{"formula": "ordered AlAs0.25Sb0.75", "sg": "Cm", "xc": "RPBE", "hole mass (harmonic mean over directions) [m_e]": 0.202}
{"formula": "Ti2N2S", "sg": "Cmc21", "xc": "DFT-PBEsol", "remark": "doubtful", "hole mass (harmonic mean over directions) [m_e]": 1.544}